Calculated properties

When cubic IrAl$_{3}$ (No. 223) is calculated with PBE, the ρ is 7.71 g/cm^3, the decomposition energy ΔE$_{d}$ (compound minus competing phases) is 52 meV atom⁻¹, the E$_{coh}$ is 5.01 eV atom⁻¹ and the total density of states (TDOS) at E$_{F}$ is 0.18 per eV per atom.